Simulation summary

Within r2SCAN molecular dynamics, the recoil ejection of F from the surface of F/Al(100) at a coverage of 25.1 atoms/nm² (kick along the outward normal to the F atom, which has 2 F-Al bonds to the surface and is outermost, 1.27 nm² cell at 0 K) (remark: not checked against measurements) is found to have an estimated outward translational energy of the desorbed F atom after a recoil of 10.17 eV of 0.72 eV and an estimated outward translational energy of the desorbed F atom after a recoil of 11.39 eV of 1.89 eV.

Within r2SCAN molecular dynamics, the recoil ejection of F from the surface of OH-bearing amorphous InGaZnO₄ in reconstructed form, with HF added at 0.9 per nm² (kick along the outward normal to the F atom, which has 1 F-Ga bond to the surface and lies 0.22 Å below the highest atom, 1.16 nm² cell at 0 K) (remark: not checked against measurements; the fragment may still share charge with the slab where its flight was stopped; a learned potential made the glass) is found to have an estimated outward translational energy of the desorbed F atom after a recoil of 5.699 eV of 0.00 eV.

The recoil ejection of F from the surface of hydroxylated monoclinic HfO₂(1̄11) surface (terminal OH 2.3 nm⁻², bridging OH 2.3 nm⁻²) after OH-to-F substitution of 3.1 nm⁻² (kick along the outward normal to the F atom, which has 2 F-Hf bonds to the surface and lies 0.81 Å below the highest atom, 1.31 nm² cell at 0 K) was studied in r2SCAN molecular dynamics (remark: not checked against measurements), where its estimated outward translational energy of the desorbed F atom after a recoil of 8.395 eV equals 0.58 eV and its estimated outward translational energy of the desorbed F atom after a recoil of 10.14 eV equals 2.31 eV.

Within r2SCAN molecular dynamics, the recoil ejection of F from the surface of AlN(0001) partially F-terminated, 3 F to every 4 top-layer Al (kick along the outward normal to the F atom, which has 2 F-Al bonds to the surface and lies 0.49 Å below the highest atom, 1.00 nm² cell at 0 K) (remark: not checked against measurements; the fragment may still share charge with the slab where its flight was stopped) is found to have an estimated outward translational energy of the desorbed F atom after a recoil of 8.005 eV of 0.15 eV.